Computed values

r2SCAN on HSE06 geometries predicts that V_{Ge} in zinc-blende Si0.5Ge0.5 (an ordered alloy, charge -1, spin 1/2, about Cs symmetry, nucleus: Ge with 4 Si at 2.40 to 2.46 Å, 2.46 Å from the atom with the most spin) (remark: a lower, rearranged state exists; the state is in doubt; the ground state is unsure; the isotropic part lacks core polarization) has a ⁷³Ge Fermi contact hyperfine interaction of -20.5 MHz and an anisotropic ⁷³Ge hyperfine coupling constant b (A∥ = a + 2b) of -2.60 MHz.